Calculated properties

crystal, space group, case, method, remark, result
NbC, "Fm-3m, No. 225", "Co_C, rich conditions defined by equilibrium with the elemental solids or by vacancy formation energies falling to zero, other intermetallic or compound phases disregarded", optB86b-vdW on r²SCAN geometries, not checked against measurements, "solution energy (Nb-rich, Co from bulk Co) 2.30 eV; solution energy (C-rich, Co from bulk Co) 2.42 eV"
ZrN, "Fm-3m, No. 225", Co_i, RPBE on r²SCAN geometries, not checked against measurements, solution energy (against bulk Co) 5.79 eV
Al3Sc, "Pm-3m, No. 221", Ga_Sc, optB86b-vdW on r²SCAN geometries, not checked against measurements, solution energy (against bulk Ga and bulk Sc) 2.73 eV
Si30C10O55H30 supercell representing OSG (SiCOH) with 1 terminal methyl per 3 Si, -, "one NO molecule, lowest-energy interstitial site of one cell, centre 2.81 Å from the nearest pristine host atom, shortest contact with the host O···H 2.53 Å", r²SCAN+rVV10, not checked against measurements; the glass is a bond-switching model; the search can miss sites where the gas takes an electron or reacts, "solution energy (from the free gas, negative if bound) -0.29 eV; zero-point correction to the solution energy 0.03 eV"
Ti2N, P42/mnm, interstitial Mo, PBEsol on r²SCAN geometries, "not checked against measurements; a lower, disordered structure isn't counted", solution energy (against bulk Mo) 5.87 eV
Mo, "Im-3m, No. 229", Cu_Mo, optB86b-vdW on r²SCAN geometries, not checked against measurements, solution energy (against bulk Cu) 1.03 eV
WSi2, I4/mmm, "Ti on W's site, rich limits set by the pure elements or spontaneous vacancies, ignoring other compounds", PBEsol on r²SCAN geometries, not checked against measurements; may not be converged with the cell's size, "solution energy (W-rich, Ti from bulk Ti) -0.42 eV; solution energy (Si-rich, Ti from bulk Ti) -1.76 eV"
TiSi2, "Fddd, No. 70", Mn_i, r2SCAN, not checked against measurements, solution energy (against bulk Mn) 2.39 eV
amorphous SiCN:H with a hydrogen content of 39 at.% (simulation cell Si36N22C28H54), -, "one CO molecule, lowest-energy interstitial site of one cell, centre 2.96 Å from the nearest pristine host atom, shortest contact with the host C···H 2.66 Å", r²SCAN on r²SCAN+rVV10 geometries, "not checked against measurements; the glass is a bond-switching model; for the intact gas, which may also react with the glass", "solution energy (from the free gas, negative if bound) -0.15 eV"
RuAl, "Pm-3m, No. 221", "Li_Ru, rich conditions defined by equilibrium with the elemental solids or by vacancy formation energies falling to zero, other intermetallic or compound phases disregarded", r2SCAN, not checked against measurements, "solution energy (Ru-rich, Li from bulk Li) 0.55 eV; solution energy (Al-rich, Li from bulk Li) -0.87 eV"
Co, "Fm-3m, No. 225", "vacancy-trapped oxygen, FM, O–Co CN = 5, incl. E_f(vacancy), μ_O from H2O less the released H2", PBEsol on rescaled RPBE geometries, not checked against measurements, solution energy (without zero-point energy) 3.18 eV; solution energy (with zero-point energy from RPBE) 2.96 eV
low-density amorphous form of SiO2, -, "one H2 molecule, lowest-energy interstitial site of one cell, centre 3.11 Å from the nearest pristine host atom, shortest contact with the host H···O 2.87 Å", PBE0-D3(BJ) on r²SCAN+rVV10 geometries, not checked against measurements; the glass is a bond-switching model, "solution energy (from the free gas, negative if bound) -0.14 eV"